First-principles data

Within r2SCAN, zinc-blende SiC (3C, F-43m) with 3.7% Te substitution on the Si sublattice (1.8×10²¹ dopants/cm³) (periodic array of neutral dopants, at the undoped r2SCAN lattice, a competing form, site symmetry 3m) (remark: not checked against measurements) is found to have a total-energy difference from the preferred dopant configuration with site point group -43m of 0.000 eV, an average Te nearest-neighbor distance of 2.067 Å, a shortest Te nearest-neighbor distance of 2.048 Å, a longest Te nearest-neighbor bond length of 2.124 Å and a Te off-center displacement of 0.17 Å.